Calculations on the reaction O-Sb(OEt)2* + H2S → O-Sb(OEt)(SH)* + EtOH (co-reactant's ligand exchange; following O-H* + Sb(OEt)3 → O-Sb(OEt)2* + EtOH; the grafted Sb is bonded to one O of the surface) on low-cristobalite SiO$_2$(101) with 4.9 single silanol groups per square nanometre (1.63 nm² surface cell) with RPBE//r2SCAN+rVV10 (remark: r2SCAN+rVV10 missed its lab check on barriers) yield a ΔE‡ (from the adsorbed state) of 0.46 eV, an apparent barrier referenced to separated reactants of 0.48 eV, an activation energy of the reverse reaction starting from the adsorbed products of 0.10 eV and an overall reaction barrier, maximum energy rise from any state to a subsequent state, including product desorption of 0.48 eV.